Computed values

crystal & space group & case & method & remark & substitution energy [eV] \\
\hline
InSbTe$_2$ & P4/mmm & $\mathrm{Pb_{Sb}}$ defect, 1-in-8 replacement & rev-vdW-DF2 & doubtful: it includes the strain energy of another functional's geometry & -0.40 \\